Computed values

## Br<sub>5</sub>ITl<sub>2</sub>Zr (I4mm, no. 107)
TASK results
electron effective mass: 1.97 m_e

## NbRuP (F-43m)
r2SCAN meta-GGA results
electron effective mass: 0.28 m_e

## AsBiIrLiO<sub>6</sub> (R3, no. 146)
GGA-PBEsol results
shear modulus (Hill average): 44.70 GPa
Young's modulus (Hill average): 115.8 GPa
elastic constant C11: 240.6 GPa
elastic constant C12: 117.4 GPa
elastic constant C13: 57.08 GPa
elastic constant C33: 77.89 GPa

## AsCa<sub>2</sub>MgN (P4/mmm, no. 123)
revPBE0 results
remark: doubtful: the cell isn't fully relaxed
volume: 19.5 Å³/atom

## TlCu2NbS4 (Ama2)
HSE06 hybrid DFT results
formation energy: -0.75 eV/atom

## Rb<sub>2</sub>TeI<sub>6</sub> (rubidium hexaiodotellurate) (Fm-3m, no. 225)
GGA-PBEsol results
formation energy: -0.98 eV/atom

## ScBrI2 (P21/m)
PET-OMat-S (machine-learned potential) results
remark: doubtful: it relaxed to a cell whose proportions differ from the given one's by over 8%
lowest optical phonon at the zone centre (negative if imaginary): 11.37 cm⁻¹

## Al<sub>2</sub>SrZn<sub>2</sub> (I4/mmm, no. 139)
r2SCAN meta-GGA results
density of states within about 0.2 eV of the Fermi level: 0.342 states/eV per atom
Drude plasma energy (mean over directions): 6.011 eV
Drude plasma energy (in the basal plane): 6.220 eV
Drude plasma energy (along c): 5.571 eV
resistivity times mean free path, ρλ (mean over directions): 12.68 10⁻¹⁶ Ω m²
resistivity times mean free path, ρλ (in the basal plane): 11.81 10⁻¹⁶ Ω m²

## Al<sub>2</sub>BiLaO<sub>6</sub> (Imm2, no. 44), uniaxially strained by +3% along [100]
HSE06 hybrid DFT results
remark: without LO-TO splitting
highest zone-center phonon: 761 cm-1

## BaMgPd<sub>2</sub> (R-3m, no. 166)
r²SCAN+rVV10+SOC results
density of states within about 0.2 eV of the Fermi level: 0.399 states/eV per atom
mean Fermi velocity: 5.447 10⁵ m/s

## AgSSeY (P3m1, no. 156), -1% (0001) biaxial strain
CHGNet 0.3.0 (machine-learned potential) results
volume: 25.1 Å³/atom

## NbTiVW (F-43m, no. 216), +1.5% (001) biaxial strain
r2SCAN meta-GGA results
density: 9.682 g/cm³
mean distance to the nearest neighbour: 2.756 Å
shortest distance from V to its first shell of neighbours: 2.756 Å
longest distance from V to its first shell of neighbours: 2.756 Å
strain normal to the (001) plane: -1.636 %